{"formula": "Si3H8 adsorbed on Si-terminated Mo3Si(110) precovered with 3.7 N(CH3)2 per nm²", "case": "1.35 nm² cell", "xc": "optB88-vdW//rev-vdW-DF2", "remark": "the same calculation in rev-vdW-DF2 missed its lab check on clean surfaces; the layer rearranges into a higher form than its reference, and a lower one may exist; an adsorbate has partly split; it may split as it lands; the search may have missed a lower arrangement of the layer", "shift in adsorption energy vs. the clean surface (positive if weaker) [eV]": 0.47}
{"formula": "amorphous In-Zn-O with In:Zn = 5:1", "case": "In atom (neighbours O at 2.08, 2.13, 2.15, 2.18 and 2.21 Å; H at 1.89 Å; nearest metal Zn at 3.13 Å; 1.89 Å from the defect) at an O vacancy with one H 4.1 Å away (charge +1; as H on metal; the missing O was bonded to 4 In; the metals nearest to the vacant site are In at 2.2 Å, In at 2.3 Å, In at 2.5 Å, In at 2.7 Å and Zn at 2.9 Å)", "xc": "DFT-r2SCAN", "remark": "not checked against measurements; a learned potential made the glass; without the cell's charged background, about 0.2 eV higher per unit of positive charge; with the core hole its sign may differ", "initial-state ΔBE(In 1s) vs. the In mean in the defect-free film [eV]": -0.15, "In 1s binding energy shift without final-state effects, relative to the same atom in the absence of the defect [eV]": -0.02}
{"formula": "unsupported (0001) slab of corundum-type α-Al2O3 (space group R-3c) containing 7 cation layers", "case": "bare (2×2) cell, 1 Ga_Al per 78 Å², dopants in the outermost cation layer, indexed on a 4.8 × 4.8 × 13.0 Å cell", "xc": "one-shot HSE06 on r2SCAN+rVV10 orbitals and geometries", "remark": "not checked against measurements", "solution energy (taking up β-Ga2O3 and giving off corundum) [eV per Ga]": -0.382}
{"formula": "amorphous In-Ga-Zn-O (In:Ga:Zn = 2:1:1)", "case": "O atom (of those within 4 Å) whose 1s level changes most at an O vacancy (charge 0)", "xc": "LAK ΔSCF on r2SCAN geometries", "remark": "not checked against measurements; a learned potential made the glass; some sites may ionize in a larger cell; some sites include a lasting rearrangement of the glass", "mean O 1s core-level binding-energy shift over the 3 sites bonded to 3 In (relative to the O mean in the defect-free film) [eV]": -0.30, "O 1s core-level binding energy shift relative to the O average in the defect-free film, averaged over the 3 sites bonded to 3 In and 1 Zn [eV]": -0.12, "mean O 1s core-level binding-energy shift over the 3 sites bonded to 4 In (relative to the O mean in the defect-free film) [eV]": 0.05, "average O 1s binding energy shift of the 3 O atoms coordinated by 1 In, 1 Ga and 2 Zn, with respect to the O average in the defect-free film [eV]": 0.11}
{"formula": "germanium dangling bond with two Ge neighbors and one O neighbor, near the interface between Ge(001) and SiO2", "case": "0.6 Å into the Ge from interface 1, total charge 0, reaction: Ge• + HCl → Ge-Cl + H", "xc": "r2SCAN+rVV10", "remark": "one path at one site in one model; an end point may not be fully relaxed; may include a change elsewhere in the stack; not checked against measurements", "reaction energy ΔE_r with non-interacting reactants and non-interacting products [eV]": 1.53}
{"formula": "gaseous YCp2Br", "case": "name: bromobis(cyclopentadienyl)yttrium", "xc": "ωB97M-V//ωB97X-D3(BJ)", "yttrium 4d content of the orbital containing the added electron in the relaxed negative ion [%]": 52, "yttrium 5s content of the orbital containing the added electron in the relaxed negative ion [%]": 22, "carbon 2p content of the orbital containing the added electron in the relaxed negative ion [%]": 13, "residual weight of the relaxed anion's extra-electron orbital after projecting out the occupied free-atom shells [%]": 13, "RMS radius of the excess-electron orbital in the relaxed anion [angstrom]": 2.3}
{"formula": "Cl-terminated Si(111) (one Cl per surface Si atom)", "case": "recoil ejection of Cl from the surface, PKA: outermost Cl, Cl-Si bonds to the surface: 1, polar angle 50° from the outward normal, random unblocked azimuth, 1.15 nm² cell, 0 K", "xc": "PBEsol on r2SCAN geometries", "remark": "the same calculation in r2SCAN missed its lab check on differences between elements' cohesive energies", "energy to remove a neutral Cl atom to infinity without relaxation [eV]": 4.29}
{"formula": "BF3* → BF2* + F* on Rh(100)", "xc": "harmonic transition-state theory on RPBE//rev-vdW-DF2", "log10(k_f/s⁻¹) at 200 °C": -0.4, "log10(k_f/s⁻¹) at 300 °C": 1.7, "log10(k_f/s⁻¹) at 400 °C": 3.1, "log10 of the reverse reaction rate per site in s⁻¹ at unit coverages and 300 °C": 9.8, "log10 of the reaction probability per gas-surface collision at 300 °C": -13.9}
{"formula": "InF3(01-12) facet", "case": "ligand transfer F* + Zn(CH3)2 → CH3* + ZnF(CH3), which hands CH3 to a top In atom (originally bonded to 6 F), in-plane supercell area: 1.17 nm2", "xc": "r2SCAN+rVV10", "remark": "this method missed its lab check on barriers; a barrierless path may exist; a lower path may exist; the product has a lower form; the saddle may be that of another motion", "overall barrier including desorption (largest rise from any state to a later one) [eV]": 2.35}
{"formula": "amorphous In-Ga-Zn-O (In:Ga:Zn = 4:1:1)", "case": "H atom (of a hydroxyl; nearest O at 0.971 and 2.30 Å; its O has Ga at 1.93 Å (which has 5 O), In at 2.25 Å (6 O)) at interstitial H (charge +1; as a hydroxyl; nearest metals Ga at 2.3 Å, Ga at 2.6 Å, In at 2.7 Å, Zn at 3.2 Å and In at 3.2 Å)", "xc": "HSE06 on r2SCAN geometries", "remark": "such values missed their lab check, which had only other elements; a learned potential made the glass", "²H NMR quadrupolar coupling parameter C_Q [MHz]": 0.285, "quadrupole asymmetry parameter η": 0.08}
{"formula": "amorphous In-Ga-Zn oxide (In:Ga:Zn = 2:3:1)", "case": "mean spectrum of 8 random O atoms, defect-free, quenched sample 5, 1 eV broadening, energy scale calibrated to ZnO's measured peak", "xc": "r2SCAN with a full core hole", "remark": "not checked against measurements; a learned potential made the glass", "O K-edge absorption cross section at the 1st of 2 peaks [Mb]": 0.96, "peak absorption cross section at the oxygen K edge (2nd peak out of 2) [Mb]": 0.80}
{"formula": "amorphous In-Ga-O with In:Ga = 1:5", "case": "O atom (neighbours Ga at 1.81 Å (which has 4 O), Ga at 1.84 Å (4 O), In at 2.25 Å (6 O)), quenched, defect-free, sample ID 8", "xc": "r2SCAN ΔSCF", "remark": "not checked against measurements; a learned potential made the glass", "O 1s XPS binding energy shift vs. the mean over O atoms in the defect-free film [eV]": 0.02}
{"formula": "CH3N(CH3)CH2CH(O)N(CH3)CH3* → CH3N(CH3)CH2CHN(CH3)CH3* + O* on Co(0001)", "xc": "r2SCAN+rVV10//rev-vdW-DF2", "remark": "not checked against measurements", "ΔE of reaction with adsorbates at infinite separation [eV]": -0.21}
{"formula": "alpha-Al2O3", "sg": "R-3c", "case": "La on Al's site next to Zr on Al's site, charge -1, spin 1, about C1 symmetry, nucleus: Zr with 6 O at 2.08 to 2.24 Å, part of the defect and with the most spin", "xc": "r2SCAN on HSE06 geometries", "remark": "hardly checked against measurements for such a metal; the orbital term is left out, and may be large; the isotropic part lacks core polarization; in a test radical the isotropic part was over 25% off the all-electron value", "b(⁹¹Zr) (axial hf coupling, A∥ = a + 2b) [MHz]": -11.4}
{"formula": "amorphous In-Ga-Zn-O (In:Ga:Zn = 1:3:6)", "case": "O atom (neighbours Zn at 1.90 Å (which has 3 O), Zn at 1.97 Å (4 O), Zn at 2.02 Å (4 O), Zn at 2.05 Å (4 O); 2.74 Å from the defect) at an O vacancy (charge +2; the missing O was bonded to 1 Ga and 3 Zn; nearest metals Zn at 2.3 Å, Zn at 2.5 Å, Zn at 2.6 Å, Ga at 2.8 Å and Zn at 3.2 Å), broadening width 1 eV, energies corrected to reproduce the experimental peak in ZnO", "xc": "r2SCAN with a full core hole", "remark": "such values missed their lab check; a learned potential made the glass; includes a lasting rearrangement of the glass", "photon energy at which the O K-edge absorption cross section first reaches 0.25 Mb [eV]": 532.16, "intensity-weighted mean energy of the O K-edge absorption (528–548 eV) [eV]": 538.34, "photon energy of the 1st of 2 absorption maxima at the oxygen K edge [eV]": 534.1, "energy of the 2nd of 2 peaks in the O K-edge XANES [eV]": 537.0}
{"formula": "cubic Dy2O3", "case": "substitutional rhodium impurity at the dysprosium site, at the 8a Wyckoff position with 6 O nearest neighbours, average distance 2.28 Å", "xc": "r2SCAN with HSE06 band edges", "remark": "less sure for a partly filled d or f shell; the carriers may be the host's own; a charge may not be stable; the host's gap may be too narrow", "E(3+/2+) - E_VBM [eV]": 0.54, "E_CBM - E(3+/2+) [eV]": 4.91}
{"formula": "W", "sg": "Im-3m", "case": "randomly placed Hf atoms on W sites, 12.0 per 100 lattice sites", "xc": "r2SCAN on PBEsol geometries", "rough proportion of the projected density of states (PDOS) at the Fermi energy due to tungsten [%]": 87, "rough proportion of the projected density of states (PDOS) at the Fermi energy due to hafnium [%]": 13}
{"formula": "wurtzite CaO with 8 Be on Ca sites in a 16-formula-unit supercell", "case": "single quasirandom atomic arrangement, relaxed to σ_ij = 0", "xc": "DFT (LDA)", "remark": "not checked against measurements; the rock-salt cell is probably only metastable; the rock-salt cell is partly reconstructed; the wurtzite cell is probably only metastable; the wurtzite cell's phonons weren't tested", "E − E_RS [meV per formula unit]": -21.9}
{"formula": "SiH3* on Si-terminated NbSi2(10-12) precovered by N(CH3)2* at 3.9 nm⁻²", "case": "periodic surface cell of 1.53 square nanometres", "xc": "RPBE//rev-vdW-DF2", "remark": "the same calculation in rev-vdW-DF2 missed its lab check on clean surfaces", "energy of formation from SiH4(g) and H2(g) [eV]": 0.44, "shift in adsorption energy vs. the clean surface (positive if weaker) [eV]": 0.84}
{"formula": "the reaction CHCCCO* → CHCC* + CO* on Ir(100)", "xc": "harmonic transition-state theory on rev-vdW-DF2", "remark": "this method missed its lab check on barriers", "log10(k_f/s⁻¹) at 200 °C": 8.5, "log10(k_f/s⁻¹) at 300 °C": 9.4, "log10(k_f/s⁻¹) at 400 °C": 10.0, "log10 of the reverse reaction rate per site in s⁻¹ at unit coverages and 300 °C": 3.0}
{"formula": "amorphous Ga-Zn-O with Ga:Zn = 1:1", "case": "O atom (neighbours Ga at 1.81 Å (which has 4 O), Zn at 1.92 Å (4 O), Ga at 1.95 Å (5 O)), undefected host, quenched structure no. 4, broadening width 1 eV, energies corrected to reproduce the experimental peak in ZnO", "xc": "r2SCAN with a full core hole", "remark": "not checked against measurements; a learned potential made the glass", "O K-edge absorption cross section at the 1st of 5 peaks [Mb]": 1.02, "peak absorption cross section at the oxygen K edge (2nd peak out of 5) [Mb]": 0.91, "σ_peak (O K-edge XAS, peak 3 of 5) [Mb]": 0.84, "cross section at the 4th of 5 maxima in the O K-edge XANES [Mb]": 0.39, "cross section at the 5th of 5 maxima in the O K-edge XANES [Mb]": 0.41}
{"formula": "monoclinic HfO2", "case": "substitutional tin impurity at the hafnium site adjacent to a hydrogen interstitial defect, overall spin moment 0 μB when the defect charge is -1, 1 μB when it is -2, metastable arrangement when it is -2", "xc": "DFT-r2SCAN", "remark": "one charge is never the lowest (negative U); the pair isn't bound at some charges; such barriers missed their lab check, and real ones can be far lower", "E_b,n (classical, CC diagram, q = -1 before capture) [eV]": 0.17}
{"formula": "amorphous In-Ga-Zn-O (In:Ga:Zn = 2:1:3)", "case": "Zn atom (bonded to 5 O; 3.80 Å from the defect) at an O vacancy holding one H (charge -1; as H on metal; the missing O was bonded to 1 In, 1 Ga and 1 Zn; nearest metals Zn at 1.7 Å, Ga at 1.7 Å, In at 2.3 Å, In at 2.8 Å and Zn at 3.2 Å)", "xc": "DFT-r2SCAN", "remark": "not checked against measurements; a learned potential made the glass; it may ionize in a larger cell; metals trap two of the electrons, and in HSE06 such forms are almost never as stable as charge +1; without the cell's charged background, about 0.2 eV higher per unit of positive charge; with the core hole its sign may differ", "initial-state ΔBE(Zn 1s) vs. the Zn mean in the defect-free film [eV]": -0.65, "Zn 1s binding energy shift without final-state effects, relative to the same atom in the absence of the defect [eV]": -0.07}
{"formula": "additional Br atom in a-WN", "case": "in one cell, at the most stable site, with nearby atoms W 2.55, W 2.73, N 2.79, N 2.81, W 2.84, N 2.88 Å away", "xc": "DFT-r2SCAN", "remark": "a most stable site has a host atom moved to another place, and a lower one may have been missed; a learned potential made the glass", "bromine vibrational wavenumber in the fixed host (lowest of three modes) [cm^-1]": 144, "frequency of the second-lowest of the three bromine vibrational modes with the host held fixed [cm^-1]": 156, "Br vibrational frequency (frozen host, highest of three modes) [cm^-1]": 215}